* monoclinic B3Nb (space group C2/c, no. 15): r2SCAN Drude plasma energy ħΩ_p 4.75 eV, root-mean-square Fermi velocity 5.85 ×10⁵ m/s, electrical resistivity times electron MFP 13.5 ×10⁻¹⁶ Ω m², ωp,min 4.08 eV, ωp,max 5.11 eV, product of resistivity and electron mean free path along the most favourable axis 11.8 ×10⁻¹⁶ Ω m²
* orthorhombic AlTaTi (space group Pnma, no. 62): r2SCAN Drude plasma energy ħΩ_p 2.14 eV, root-mean-square Fermi velocity 2.05 ×10⁵ m/s, electrical resistivity times electron MFP 23.9 ×10⁻¹⁶ Ω m², ωp,min 1.85 eV, ωp,max 2.50 eV, product of resistivity and electron mean free path along the most favourable axis 18.5 ×10⁻¹⁶ Ω m²
* hexagonal B6NbZr2 (space group P6/mmm, no. 191): r2SCAN Drude plasma energy ħΩ_p 6.37 eV, root-mean-square Fermi velocity 8.73 ×10⁵ m/s, electrical resistivity times electron MFP 11.0 ×10⁻¹⁶ Ω m², ωp,min 5.62 eV, ωp,max 6.72 eV, product of resistivity and electron mean free path along the most favourable axis 9.82 ×10⁻¹⁶ Ω m²
* hexagonal Ge3Sm2Zn6 (space group P-62m, no. 189): r2SCAN Drude plasma energy ħΩ_p 1.91 eV, root-mean-square Fermi velocity 4.35 ×10⁵ m/s, electrical resistivity times electron MFP 63.0 ×10⁻¹⁶ Ω m², ωp,min 1.75 eV, ωp,max 2.20 eV, product of resistivity and electron mean free path along the most favourable axis 49.9 ×10⁻¹⁶ Ω m²
* tetragonal CaGe2Ru2Sr (space group P4mm, no. 99): r2SCAN Drude plasma energy ħΩ_p 1.74 eV, root-mean-square Fermi velocity 2.97 ×10⁵ m/s, electrical resistivity times electron MFP 50.7 ×10⁻¹⁶ Ω m², ωp,min 0.87 eV, ωp,max 2.05 eV, product of resistivity and electron mean free path along the most favourable axis 38.1 ×10⁻¹⁶ Ω m²
* tetragonal AlPt3Sr2Zn4 (space group P-4m2, no. 115): r2SCAN Drude plasma energy ħΩ_p 4.33 eV, root-mean-square Fermi velocity 6.04 ×10⁵ m/s, electrical resistivity times electron MFP 16.7 ×10⁻¹⁶ Ω m², ωp,min 3.23 eV, ωp,max 4.79 eV, product of resistivity and electron mean free path along the most favourable axis 13.3 ×10⁻¹⁶ Ω m²
* orthorhombic Cu2Ni (space group Pnma, no. 62): r2SCAN Drude plasma energy ħΩ_p 4.64 eV, root-mean-square Fermi velocity 4.25 ×10⁵ m/s, electrical resistivity times electron MFP 10.9 ×10⁻¹⁶ Ω m², ωp,min 4.20 eV, ωp,max 5.10 eV, product of resistivity and electron mean free path along the most favourable axis 9.17 ×10⁻¹⁶ Ω m²
* MgAuZn2 (space group Pmmn): r2SCAN Drude plasma energy ħΩ_p 6.72 eV, root-mean-square Fermi velocity 11.6 ×10⁵ m/s, electrical resistivity times electron MFP 13.2 ×10⁻¹⁶ Ω m², ωp,min 5.75 eV, ωp,max 7.67 eV, product of resistivity and electron mean free path along the most favourable axis 10.8 ×10⁻¹⁶ Ω m²